With r2SCAN meta-GGA, we obtain for an O atom (neighbours Ga at 1.79 Å (which has 4 O), Ga at 1.82 Å (3 O), Zn at 1.96 Å (4 O); 2.84 Å from the defect) at an O vacancy (charge +1; the missing O was bonded to 1 Ga and 2 Zn; nearest metals Ga at 1.9 Å, Zn at 2.3 Å, Zn at 2.3 Å, Zn at 3.1 Å and In at 3.7 Å) in InGaZnO4 (amorphous, low density, 5.24 g/cm³) (remark: a learned potential made the glass; this form is never the stable one in HSE06) a s-channel spin population in the atom's projector augmented-wave sphere of 0.007 electrons and a p-orbital spin population in the atom's PAW sphere of 0.048 electrons.
Calculations on a Ga atom (neighbours O at 1.87, 1.89 and 1.91 Å; nearest metal Zn at 3.18 Å; 1.8 Å from the defect) with the most spin in its sphere at an O vacancy (charge +1; the missing O was bonded to 1 In, 1 Ga and 1 Zn; nearest metals Ga at 1.8 Å, Zn at 2.1 Å, In at 2.4 Å, Zn at 3.3 Å and Zn at 3.8 Å) in amorphous In-Ga-Zn-O (In:Ga:Zn = 5:1:6) with r2SCAN meta-GGA (remark: a learned potential made the glass; it may ionize in a larger cell; this form is never the stable one in HSE06) yield a s-channel spin population in the atom's projector augmented-wave sphere of 0.117 electrons, a p-orbital spin population in the atom's PAW sphere of 0.097 electrons and a net spin of d character in the atom's projector augmented-wave sphere of 0.009 electrons.